Simulation summary

DFT (PBEsol) gives hafnia (HfO2) [P2_1/c, No. 14] (baddeleyite cell with a < b < c and β = 100°, tensile strain along [001] under uniaxial-stress conditions) (remark: not checked against measurements) an engineering strain at the peak of the tensile stress–strain curve of 8.8 %.

r2SCAN meta-GGA predicts that germanium (Ge) [Fd-3m, No. 227] ([100] tensile deformation with full transverse and shear relaxation) (remark: not checked against measurements) has an engineering strain at the peak of the tensile stress–strain curve of 25 %.

DFT (PBEsol) gives silicon nitride (Si3N4) [P6_3/m, No. 176] (β-Si3N4 type, [2-1-10] tension, other stress components relaxed) (remark: not checked against measurements; the crystal gives way abruptly) an engineering strain at the peak of the tensile stress–strain curve of 20.3 %.